{"compound": "H3O⁺-mediated hydrolysis of the Si–O bond of Si(OH)3-OH in water", "system": "1 additional explicit water molecule(s), etchant 1 mol/L, associative pathway", "method": "ωB97M-V/C-PCM//B3LYP-D4", "remark": "this method missed its lab check; with so few waters the separated reactants lie too high, so the etchant seems too reactive", "reactant-complex free energy at 25 °C, referenced to the free reactants [kJ/mol]": 16.4, "Gibbs free energy change for forming the intermediate adduct from the separated reactants at 25 °C [kJ/mol]": 48.1, "Gibbs free energy of the product complex relative to the separated reactants at 25 °C [kJ/mol]": 16.7}
{"compound": "reaction Rh(CH2CHCHCH2)(Cp)* → Rh(CH2CHCHCH)(Cp)* + H* on Rh(111) precovered with 10.2 O per nm²", "system": "A = 1.57 nm²", "method": "rev-vdW-DF2", "remark": "this method missed its lab check on clean surfaces' barriers; any barrier to entering the layer is left out", "apparent activation barrier, referenced to the gas-phase reactant [eV]": -0.13}
{"compound": "reaction MoO2(acac)2* → MoO2(CH3C(O)CHC(CH2)O)(acac)* + H* on Mo(321)", "system": "acac: acetylacetonate", "method": "optB88-vdW//rev-vdW-DF2", "remark": "the same calculation in rev-vdW-DF2 missed its lab check; the barrier may be far too high, as the path may not begin at the reactant's lowest pose", "E_TS − E_IS, with the adsorbed reactant as initial state [eV]": 0.62}
{"compound": "the aqueous cleavage of the Ge-N bond of GeF3-NH2 (a cluster model of the oxidised surface of a nitride of Ge) by water", "system": "3 further explicit waters, in pure water, associative path", "method": "ωB97M-V/SMD//B3LYP-D4", "remark": "this method missed its lab check", "gas-phase electronic contribution to ΔG‡ at 25 °C [kJ/mol]": 95.9, "continuum solvation contribution to ΔG‡ at 25 °C [kJ/mol]": -7.9, "zero-point energy contribution to the Gibbs free energy of activation at 25 °C [kJ/mol]": -8.9, "thermal enthalpy contribution to the Gibbs free energy of activation at 25 °C [kJ/mol]": -1.5, "contribution of the entropy of activation to ΔG‡ at 25 °C (−TΔS‡) [kJ/mol]": 2.0}